monoclinic ZnSn2O5 in C2/c, monoclinic by GAM (remark: doubtful: it includes the strain energy of another functional's geometry) -> formation enthalpy -1.4 eV per atom
tetragonal ordered Zn0.2Mg0.8S0.4Se0.6 in I-4m2, tetragonal by r2SCAN -> formation enthalpy -1.4 eV per atom